First-principles data

| Compound | System | Method | Remark | Result |
|---|---|---|---|---|
| the reaction Rh(acac)(cod)* → Rh(acac)* + cod* on Rh(111) | acac: acetylacetonate, cod: 1,5-cyclooctadiene | r2SCAN+rVV10//rev-vdW-DF2 | the same calculation in rev-vdW-DF2 missed its lab check; the path may rise further; only an estimate, as no saddle converged; the slab's lower magnetic state isn't used | activation barrier from the adsorbed reactant 1.52 eV; energy of the transition state relative to the gas-phase reactant -1.86 eV |
| surface reaction AlBr2_ads → AlBr_ads + Br_ads on single-crystal W(110) | - | optB88-vdW//rev-vdW-DF2 | the same calculation in rev-vdW-DF2 missed its lab check; a bond is so stretched that an adsorbate may be little more than its pieces; the barrier may be far too high, as the path may not begin at the reactant's lowest pose; the path may not begin at the reactant's pose; the saddle is mainly another motion than the bond's breaking | activation barrier from the adsorbed reactant 0.36 eV |
| reaction Ir(Me-amd)(CO)* → Ir(CO)* + Me-amd* on Al/Ir-terminated IrAl(110) | Me-amd: N,N'-dimethylacetamidinate | rev-vdW-DF2 | this method missed its lab check | activation barrier from the adsorbed reactant 0.50 eV |
| the reaction NiCp2* → Ni(cyclo[CCHCHCHCH])(Cp)* + H* on Si-terminated NiSi2(111) | - | r2SCAN+rVV10//rev-vdW-DF2 | the same calculation in rev-vdW-DF2 missed its lab check | activation barrier from the adsorbed reactant 0.95 eV; energy of the transition state relative to the gas-phase reactant -0.08 eV |
| bond scission step MoNF* → MoF* + N* on the Mo/N-terminated (001) facet of β-Mo2N | - | rev-vdW-DF2 | this method missed its lab check; the surface itself rearranges | activation barrier from the adsorbed reactant 0.98 eV |
| reaction HCOOH* → HCO* + OH* on Ru(0001) precovered with 1.9 (Cp) per nm² | 1.59 nm² of surface per periodic cell | RPBE//rev-vdW-DF2 | a reactant or product has no intact minimum | activation barrier from the adsorbed reactant 0.41 eV |
| IrH* + * → Ir* + H* on Ir(111), with * a surface site | - | RPBE//rev-vdW-DF2 | - | activation barrier from the adsorbed reactant 0.46 eV |
| CH3F* dissociation to CH3* + F* over the Ru/Si-terminated CsCl-type RuSi(110) slab | - | RPBE//rev-vdW-DF2 | the reactant is unbound in this method, so this means little | activation barrier from the adsorbed reactant 1.10 eV |
| reaction of adsorbed cyclopentadienyl to give adsorbed CHCHCHCHCH on the (110) surface of molybdenum | - | optB88-vdW//rev-vdW-DF2 | the same calculation in rev-vdW-DF2 missed its lab check | activation barrier from the adsorbed reactant 0.66 eV |
| RhI3* ⟶ RhI2* + I* at the Si-terminated (011) facet of RhSi (MnP structure type, lattice constants b < a < c) | - | rev-vdW-DF2 | this method missed its lab check | activation barrier from the adsorbed reactant 0.16 eV; energy of the transition state relative to the gas-phase reactant -4.99 eV |
| the reaction CHCHCC* → CHCHC* + C* on Al-terminated Al3Ti(110) | - | RPBE//rev-vdW-DF2 | - | activation barrier from the adsorbed reactant 1.63 eV |
| dissociation of adsorbed Al(CH3)2Cl into adsorbed Al(CH3)2 and Cl on the Al/Rh-terminated RhAl(110) surface | - | r2SCAN+rVV10//rev-vdW-DF2 | the same calculation in rev-vdW-DF2 missed its lab check | activation barrier from the adsorbed reactant 0.03 eV; energy of the transition state relative to the gas-phase reactant -1.83 eV |
| reaction tmm* → CH2CCH2* + CH2* on Cu(111) | tmm: trimethylenemethane | RPBE//rev-vdW-DF2 | the saddle has no imaginary mode on a rigid slab | activation barrier from the adsorbed reactant 2.14 eV |
| SiH3CH3* dissociation to CH3* and SiH3* on the silicon-terminated (021) surface of C49-phase TiSi2 (a < c < b setting) | - | RPBE//rev-vdW-DF2 | the reactant is unbound in this method, so this means little | activation barrier from the adsorbed reactant 1.64 eV |
| Ti(cyclo[CCHCHCHCHCH])(C6H6)* dissociation to Ti(C6H6)* + cyclo[CCHCHCHCHCH]* over the N/Ti-terminated (100) facet of TiN | - | RPBE//rev-vdW-DF2 | - | activation barrier from the adsorbed reactant 0.74 eV |
| the reaction Al(N(CH3)2)2* → Al(N(CH3)2)* + N(CH3)2* on Al-terminated θ-CuAl2(001) | - | RPBE//rev-vdW-DF2 | the surface itself rearranges | activation barrier from the adsorbed reactant 0.85 eV |
| elementary step CH3CHCH* → CH2CHCH* + H* on the Si-terminated (011) surface of IrSi (axes b < a < c) | - | RPBE//rev-vdW-DF2 | - | activation barrier from the adsorbed reactant 1.01 eV |
| surface reaction AlHF* → AlH* + F* on the Al-terminated γ-TiAl(110) surface | - | RPBE//rev-vdW-DF2 | - | activation barrier from the adsorbed reactant 0.46 eV |
| reaction Ta((CH3)3CN)* → Ta(CH3C(CH2)(CH3)N)* + H* on Si-terminated TaSi2(10-12) | - | rev-vdW-DF2 | this method missed its lab check; the barrier may be too low, as DFT didn't follow the whole path | activation barrier from the adsorbed reactant 0.98 eV |
| splitting of surface-bound CHNH2 into surface-bound NH2 and CH on the nitrogen-terminated (10-11) face of the epsilon phase of TaN | - | rev-vdW-DF2 | this method missed its lab check | activation barrier from the adsorbed reactant 0.41 eV |
| ligand-to-surface H transfer converting Ru(CH3CH(CH2)CH3)Cl3* to Ru(CH3C(CH2)CH3)Cl3* + H* on RuAl(100) (Al-terminated) | - | optB88-vdW//rev-vdW-DF2 | the same calculation in rev-vdW-DF2 missed its lab check; the barrier may be too low, as DFT didn't follow the whole path | activation barrier from the adsorbed reactant 0.44 eV |
| dissociation of adsorbed MoF2 into MoF* and F* on Si-terminated Mo3Si(110) | - | rev-vdW-DF2 | this method missed its lab check | activation barrier from the adsorbed reactant 0.07 eV |
| dissociation of adsorbed CH3NCH2 into adsorbed CH2NCH2 and H on the Al/Co-terminated CoAl(110) surface | - | r2SCAN+rVV10//rev-vdW-DF2 | the same calculation in rev-vdW-DF2 missed its lab check; the slab's lower magnetic state isn't used | activation barrier from the adsorbed reactant 0.81 eV; energy of the transition state relative to the gas-phase reactant -1.55 eV |
| dissociation of adsorbed NH3 into NH2* and H* on Al-terminated Al3Ta(110) | - | r2SCAN+rVV10//rev-vdW-DF2 | the same calculation in rev-vdW-DF2 missed its lab check | activation barrier from the adsorbed reactant 1.27 eV; energy of the transition state relative to the gas-phase reactant 0.31 eV |